Calculated properties

formula & space group & case & theory & lattice thermal conductivity (a) [W/(m K)] & lattice thermal conductivity (b) [W/(m K)] & lattice thermal conductivity (c) [W/(m K)] \\
\hline
rhombohedral RbTbSe$_{2}$ & R-3m, #166 & at 600 kelvin & r²SCAN+rVV10 & 1.9 & 1.9 & 1.1 \\
monoclinic LaInO$_{3}$ & P2$_{1}$/m, #11 & at 300 kelvin & r2SCAN & 5.7 & 8.7 & 3.7 \\